Simulation summary

Calculations on Y on Sn's site in rutile SnO2 (P42/mnm) (charge 0, spin 1/2, about Cs symmetry, nucleus: Y with 6 O at 2.13 to 2.38 Å, part of the defect, 2.38 Å from the atom with the most spin) with DD-PBE0 on HSE06 geometries (remark: the isotropic part lacks core polarization) yield an isotropic hyperfine constant a of yttrium-89 of 4.44 MHz and an Y-89 axial HFCC b (A∥ = a_iso + 2b) of 0.20 MHz.
Calculations on aluminum replacing yttrium complexed with aluminum replacing yttrium (AlY–AlY) in cubic O₃Y₂ (charge -1, spin 1/2, on the Y site with 6 O at a mean 2.28 Å and the Y site with 6 O at a mean 2.28 Å, about C1 symmetry, nucleus: Y with 6 O at 2.24 to 2.39 Å, 3.83 Å from the atom with the most spin) with r2SCAN on HSE06 geometries (remark: hardly checked against measurements for such a metal; the orbital term is left out, and may be large; the isotropic part lacks core polarization) yield an isotropic hyperfine constant a of yttrium-89 of -17.1 MHz and an Y-89 axial HFCC b (A∥ = a_iso + 2b) of -2.51 MHz.